Computed values

Q: What does the bands' velocities (r2SCAN, with PBEsol's spin-orbit correction) give for HfTi2B6 (R-3m) (spin-orbit: if heavy)?
A: The plasma energy ħω_p calculated with r2SCAN, including any SOC shift is 3.85 eV.

Q: What does the bands' velocities (r2SCAN, with PBEsol's spin-orbit correction) give for RbZn2Sb2 (I4/mmm) (spin-orbit: if heavy)?
A: The plasma energy ħω_p calculated with r2SCAN, including any SOC shift is 3.90 eV.